NpS (Fm-3m): calculated and measured properties

Lattice constant a
- calculated, GGA-PBEsol: 5.414 Å
- expt.: 5.527 Å
- expt.: 5.532 Å (NaCl type)